When a neutral Pt-on-Se antisite (site 1 of 4) in Pt4SSe4Te3 (space group Pm) (24-atom cell, from the pure elements) is calculated with rev-vdW-DF2 (remark: doubtful: it includes the strain energy of another functional's geometry), the formation energy E_f is 1.10 eV.
When Li2ZnGeS4 (space group Fmm2) is calculated with BLYP+D3 (remark: doubtful: the result may have an error that comes from the set-up or the analysis), the electron effective mass m* is 0.33 m_0.